Calculated properties

Within r2SCAN+SOC, W3Mn in Cmmm is found to have an electronic DOS in a window of about ±0.2 eV centered on the Fermi energy of 0.630 states/eV per atom, a max. atomic spin moment m_s of 2.920 μ_B and a largest absolute orbital contribution to an atom's magnetic moment of 0.064 μ_B.
Ta2WGe2Si4 in No. 21 was studied in BEEF-vdW, where its electronic DOS in a window of about ±0.2 eV centered on the Fermi energy equals 0.230 states/eV per atom.
CaNiGeSi2 in No. 107 was studied in PBEsol, where its electronic DOS in a window of about ±0.2 eV centered on the Fermi energy equals 0.278 states/eV per atom, its G_H equals 50.74 GPa, its polycrystalline Young's modulus (Hill) equals 130.1 GPa, its elastic constant C11 equals 149.3 GPa, its elastic constant C12 equals 69.45 GPa and its elastic constant C13 equals 71.51 GPa.
Within AM05, D022 hafnium trialuminide is found to have an electronic DOS in a window of about ±0.2 eV centered on the Fermi energy of 0.318 states/eV per atom and an avg. Fermi velocity v_F of 6.466 10⁵ m/s.
Within r²SCAN, tetragonal yttrium dicarbide in No. 139 (uniaxial [110] strain of -1%) is found to have an electronic DOS in a window of about ±0.2 eV centered on the Fermi energy of 0.246 states/eV per atom, an avg. Fermi velocity v_F of 9.518 10⁵ m/s, a strain energy per atom of 0.932 meV per atom and a uniaxial normal stress (compression negative) of -2.184 GPa.
Within r2SCAN+D3(BJ), Sc2S in No. 129 (under biaxial strain of +0.75% in the (100) plane) is found to have an electronic DOS in a window of about ±0.2 eV centered on the Fermi energy of 0.689 states/eV per atom, a strain energy per atom of 0.948 meV per atom and a ⟨σ_∥⟩ (tension positive) of 0.986 GPa.
Within HSE06, Nb2AlSiGe in Imm2 is found to have an electronic DOS in a window of about ±0.2 eV centered on the Fermi energy of 0.335 states/eV per atom, a G_H of 92.16 GPa, a polycrystalline Young's modulus (Hill) of 231.7 GPa, a Poisson's ratio (Hill) of 0.257, a polycrystalline longitudinal elastic wave velocity v_l of 6.550 km s⁻¹ and a v_t (polycrystal) of 3.745 km s⁻¹.
ZrRuRhGa in No. 216 (sheared by +1.12% between the [110] and [001] axes) was studied in r²SCAN, where its electronic DOS in a window of about ±0.2 eV centered on the Fermi energy equals 0.086 states/eV per atom, its strain energy per atom equals 0.599 meV per atom and its τ equals 1.099 GPa.
Within optB88-vdW, SbGeSi6 in No. 146 is found to have an electronic DOS in a window of about ±0.2 eV centered on the Fermi energy of 0.324 states/eV per atom.
Within vdW-DF-C09, TiIrRuCu in No. 47 is found to have an electronic DOS in a window of about ±0.2 eV centered on the Fermi energy of 1.007 states/eV per atom and an avg. Fermi velocity v_F of 3.110 10⁵ m/s.
Within r2SCAN-L, Pt2AuCu in No. 123 (in the unit cell of Ni2AuCu) is found to have an electronic DOS in a window of about ±0.2 eV centered on the Fermi energy of 0.737 states/eV per atom and an avg. Fermi velocity v_F of 4.873 10⁵ m/s.
Within PBEsol, Nb3Au2 in No. 139 (under biaxial strain of -2.4% in the (001) plane) is found to have an electronic DOS in a window of about ±0.2 eV centered on the Fermi energy of 0.705 states/eV per atom, a strain energy per atom of 18.06 meV per atom and a ⟨σ_∥⟩ (tension positive) of -6.905 GPa.